Calculations on GdNiZn (P31m, #157) with r2SCAN meta-GGA yield a DOS within ~0.4 eV of E$_{F}$ of 0.643 states/eV per atom, an electron spin polarization in an energy window around E$_{F}$ of 8.56 % and a largest single-site spin moment (m$_{max}$) of 6.892 μ_B. Calculations on Al substituting for Co in ZrTaCo4 (F-43m) (1 in 16) with PBEsol+DMFT yield a largest paramagnetic-state d-shell local moment at long times of 0.279 μ_B and a max. d-shell μ$_{inst}$ of 1.497 μ_B. With r2SCAN meta-GGA, we obtain for a (11$\bar{2}$0)-oriented PdAuCuSn$_{2}$ surface (P3m1, #156) (thickness t = 6.6 Å) a work function Φ of 4.53 eV. Calculations on a neutral Si vacancy (site 6 of 6) in SnSi3C2Ge2 (P3m1) (48-atom cell, from the pure elements) with mBEEF (remark: doubtful: it includes the strain energy of another functional's geometry) yield a formation enthalpy of 2.17 eV. Calculations on a (11$\bar{2}$0)-oriented PdAg$_{5}$Sn$_{2}$ surface (P3m1, #156) (thickness t = 4.6 Å) with DFT (PBEsol) yield a work function Φ of 4.45 eV. With r²SCAN+SOC, we obtain for Sc$_{3}$PdGa$_{5}$ (P$\bar{6}$2m, #189) (remark: doubtful: it includes the strain energy of another functional's geometry) a heat of formation of -0.81 eV/atom. With DFT (PBEsol), we obtain for the (100) surface of Ta5Ru (C2/m) (19.4 Å film) a DOS within ~0.2 eV of E$_{F}$ of 0.851 states/eV per atom. Calculations on W substituting for V in VRh3 (Pm-3m) (1 in 8) with HISS yield a DOS within ~0.4 eV of E$_{F}$ of 0.371 states/eV per atom. Calculations on Pt replacing Ni in Pd$_{3}$Ni$_{3}$In$_{14}$ (R3m, #160) (on 1 of 6 sublattice sites) with HSE06 hybrid DFT yield a substitutional energy of -1.22 eV. With PET-OMat-S (machine-learned potential), we obtain for MgIn$_{2}$Se$_{2}$Te$_{2}$ (C2, #5) a mean atomic volume of 33.3 A^3/atom. Calculations on the (101) surface of CsHS (I4/m) (6.0 Å film) with DFT (PBEsol) yield a γ$_{surf}$ of 0.17 J m⁻². Calculations on a (11$\bar{2}$0)-oriented InAl$_{3}$As$_{3}$Sb surface (R3m, #160) (thickness t = 8.4 Å) with DFT (PBEsol) yield a conduction band minimum below the vacuum level of 4.20 eV. Calculations on Ta$_{3}$W$_{2}$Mo$_{2}$ (Fmmm, #69) with optPBE-vdW yield a DOS within ~0.4 eV of E$_{F}$ of 0.635 states/eV per atom. With r2SCAN meta-GGA, we obtain for the (10-10) surface of MoPd5 (P-62m) (16.5 Å film) a γ$_{surf}$ of 1.85 J m⁻². Calculations on a (10$\bar{1}$0)-oriented Ti$_{6}$PtGe$_{2}$ surface (P$\bar{6}$2m, #189) (thickness t = 18.6 Å) with HSE06 hybrid DFT yield a work function Φ of 4.15 eV. Calculations on AgHg$_{2}$InSe$_{4}$ (Ama2, #40) with MS0 (remark: doubtful: it includes the strain energy of another functional's geometry) yield a heat of formation of -0.31 eV/atom.